Computed values

At the r2SCAN+rVV10 level, isopropanol adsorbed on OH-terminated amorphous HfO2 (6.7 OH nm⁻²) (supercell area of 1.19 nm²) (remark: one patch of a glass that a learned potential made) shows a shortest O–Hf distance between the molecule and the surface (O in the molecule, Hf in the surface) of 2.39 Å, a shortest H–O distance between the molecule and the surface (H in the molecule, O in the surface) of 2.10 Å and a total Bader charge of the adsorbed molecule of 0.01 e.